DFT results

Q: What does GGA-PBEsol give for In3Bi3Te2Se4 (space group P1)?
A: The transverse wave speed c_T in a polycrystalline solid is 1.184 km/s and the Debye temperature from elastic constants is 127.4 K.

Task: estimate the EAM (force field) result for the (10-10) surface of Au (space group Fm-3m) (11.1 Å film).
Answer: surface energy per unit area 0.9 J/m2
Experimentally, Au (Fm-3m) has a mean surface energy of 1.37 J/m² (in ultra high vacuum or helium).

Task: estimate the GGA-PBEsol result for the L12 MnPt₃ (3 1 1) surface (space group Pm3̄m, No. 221) (slab thickness = 5.8 Å).
Answer: work function Φ 5.1 eV

Task: estimate the mBEEF result for the HfFePtAl (1 1 0) surface (space group F4̄3m, No. 216) (slab thickness = 8.7 Å) (remark: doubtful: it includes the strain energy of another functional's geometry).
Answer: surface energy per unit area 1.9 J/m2

Task: estimate the GGA-PBEsol result for IrIn₂O₆ (space group Pnnm, No. 58).
Answer: lowest zone-centre optic mode frequency (negative when imaginary) 64.53 cm⁻¹

Task: estimate the SG4 result for PtAu (space group Pmmn, No. 59).
Answer: calculated bandgap 0.0 eV
Measurements on Au0.5Pt0.5 (alloy) find a band gap of 0 eV (metallic, no gap).

Q: What does PBEsol+DMFT give for Ba₂CuO₃ (space group Immm, No. 71)?
A: The max. long-lived d moment (PM state) is 0.051 μB and the largest instantaneous d-shell magnetic moment is 0.688 μB.

Q: What does HSE06 hybrid DFT give for In₄B₄P₂Sb₃As₃ (space group Fmm2, No. 42) (remark: doubtful: it includes the strain energy of another functional's geometry)?
A: The ΔE_f is 0.1 eV per atom.

Task: estimate the GGA-PBEsol result for the AgCu₃ (1 0 1) surface (space group P4/nmm, No. 129) (slab thickness = 8.0 Å).
Answer: surface energy per unit area 1.6 J/m2

Q: What does vdW-DF2 give for a neutral Sc-on-Hf antisite in ScHf3N2 (space group P-3m1) (36-atom cell)?
A: The density of states within about 0.4 eV of the Fermi energy is 0.741 states/eV per atom.

Task: estimate the GGA-PBEsol result for Sn4Si4C5Ge3 (space group P1).
Answer: cell parameter a 3.571 Å, lattice constant b 6.400 Å and lattice parameter c 12.07 Å

Task: estimate the SevenNet-0 (machine-learned potential) result for a neutral tellurium antisite on the lead site (next to 1 S, 3 Se and 2 Te) in Pb₄SSe₂Te (space group P2/m, No. 10) (relative to the pure elements, supercell of 32 atoms).
Answer: ΔE_f 1.4 eV